Simulation summary

formula  symmetry  case  theory  result
orthorhombic Sr3Rh2O7  Ccce  -  r²SCAN  minimum plasma frequency over polarization directions 0.25 eV; ωp,mid/ωp,max (principal values) 0.98; solar absorptance of a flat surface 68 %; luminous transmittance in daylight (10 nm film) 55 %; −ε1/ε2 at 633 nm 0.00; spectral reflectance at 633 nm 36 %
tetragonal Cu8Be  I4/mmm  -  r²SCAN  modulus of rigidity 56 GPa; E-modulus 151 GPa
beta-silver metavanadate  Cm  -  at 0 K, r2SCAN+rVV10  largest component of the clamped Pockels tensor 1.75 pm/V; maximum clamped electro-optic figure of merit n³r 25.2 pm/V; max. n³r^S/ε (ε parallel to the field) 1.61 pm/V
orthorhombic dicalcium germanide  -  start: r²SCAN, carriers: holes  G₀W₀@r2SCAN, with spin-orbit coupling where it matters, averaged at 300 K, over all directions  G₀W₀ mean hole effective mass mh* 0.42 m₀
cubic V2SiO4  Fd-3m  -  r2SCAN+U  computed Kane parameter Ep for the transition across the lowest direct bandgap 0.39 eV; computed blueshift of the optical absorption onset from the electronic band gap 0.05 eV; optical anisotropy Δn (589 nm) 0.058; index of refraction at 589 nm 2.25
tetragonal CuGa2AsSe2  I-4m2  (001) slab  r2SCAN+rVV10  surface energy per unit area 0.49 J/m²
CeMg2Si2-type BaPd2As2  -  -  Meep, on r2SCAN+rVV10  photomask dense-line image contrast 97.6 %; reticle-induced offset in best focus between two pitches 6.2 nm
Sc3SnN2  P63/mmc  (10-10) surface  r²SCAN  surface energy per unit area 1.35 J/m²
monoclinic Ba(BF4)F  P21/m  (001) slab  r²SCAN  surface energy per unit area 0.25 J/m²
monoclinic Hf4N3  C2/m  -  r²SCAN  modulus of rigidity 124 GPa; E-modulus 317 GPa
trigonal Sc3SbSe2  P-3m1  -  r²SCAN  imaginary part of the interband dielectric function averaged over 800–2500 nm 14.6; spectrally averaged (700–1350 nm) volume-normalised absorption of a small nanosphere in water 13.6 μm² per μm³; spectrally averaged (400–700 nm) volume-normalised absorption of a small nanosphere in water 20.6 μm² per μm³
monoclinic BeSiAsP  Cc  (22-3) slab  r2SCAN+rVV10  surface energy per unit area 1.30 J/m²
monoclinic Ba2Cu2ThTe5  C2/m  -  r2SCAN+rVV10  formation enthalpy -1.32 eV/atom
MgBeSn2P4  I-4  -  strained cells' levels (r2SCAN, without spin-orbit coupling)  hole deformation potential 1.9 eV
orthorhombic silicon monosulfide (SiS)  Pnma  -  r2SCAN+rVV10  volume 19.2 Å³/atom
rhombohedral Ba2BiIrO6  R-3  (100) slab  r²SCAN  surface energy per unit area 0.57 J/m²